{"formula": "ZnSnF4", "sg": "P-1", "case": "(001) surface", "xc": "r2SCAN+rVV10", "ionization energy [eV]": 6.02}
{"formula": "CsSb₂S₄", "sg": "P1̄", "case": "(101̄) facet", "xc": "r2SCAN+rVV10", "ionization energy [eV]": 4.26}
{"formula": "LiGaS₂", "sg": "Pna2₁", "case": "(010) facet", "xc": "DFT (r2SCAN)", "ionization energy [eV]": 6.62}
{"formula": "diamond-cubic Ge", "sg": "Fd3̄m", "case": "(100) facet", "xc": "DFT (r2SCAN)", "ionization energy [eV]": 4.83, "observed": "Ge (Fd-3m): ionisation energy = 4.8 eV (300 K, photoelectric threshold)"}